Computed values

* BiSc3SeTe5, sheet: HSE03 (remark: doubtful) ionization potential 5.26 eV
* Ge2SSe, sheet: rev-vdW-DF2 ionization potential 4.75 eV
* WMoS4, sheet: DFT-PBE ionization potential 5.85 eV
* ZrAsBr, sheet, +2% biaxial strain in its plane: DFT-HSE06 (remark: doubtful) ionization potential 6.88 eV
* GeBiSbSe4, sheet: WC ionization potential 5.56 eV
* W2MoS6, sheet, +2.4% uniaxial strain in its plane, at right angles to a shortest lattice vector, other dimensions held: DFT-PBEsol ionization potential 5.82 eV
* PbSe, sheet: r²SCAN+rVV10 ionization potential 4.52 eV
* Ge2SbScSe5, sheet: DFT-PBEsol (remark: doubtful) ionization potential 4.85 eV
* TiSnS4, sheet, +2.4% biaxial strain in its plane: HSEsol ionization potential 7.19 eV
* AgCrP2Se6, sheet, +2.4% uniaxial strain in its plane, at right angles to a shortest lattice vector: DFT-HSE06 ionization potential 6.08 eV
* AgPb4O4Cl, sheet, +1% biaxial strain in its plane: r²SCAN+rVV10 ionization potential 5.92 eV
* PbO, sheet, -2.4% uniaxial strain in its plane, at right angles to a shortest lattice vector: DFT-r2SCAN ionization potential 5.03 eV